Calculated properties

We ran DFT (PBEsol) on the step along [001] on the (110) surface of W (space group Im-3m) (unreconstructed, one layer high, from the vicinal (210) surface with terraces 6.7 Å wide) (remark: the same calculation in r2SCAN+rVV10 missed its lab check) and found that its formation energy per step-edge period is 954 meV and its step energy per unit length is 302.1 meV/Å.

When the step along [010] on the Al-ended (100) surface of RuAl (space group Pm-3m) (unreconstructed, one layer high, from the vicinal (501) surface with terraces 14.9 Å wide, lowest-energy edge termination in PBEsol at midway chemical potentials, whose least coordinated atom is Al with 6 neighbours, with 0.5 more Al atoms per period than the crystal and its terraces would have) is calculated with RPBE on rescaled PBEsol geometries (remark: the same calculation in r2SCAN+rVV10 missed its lab check), the E$_{step}$ per period (μ halfway between the pure-element limits) is 877 meV, the E$_{step}$ per unit length (μ midway between the pure-element limits) is 290.2 meV/Å, the E$_{step}$ per period (Ru-rich, μ_Ru = μ of pure Ru) is 1191 meV and the E$_{step}$ per period (Al-rich, μ_Al = μ of pure Al) is 562 meV.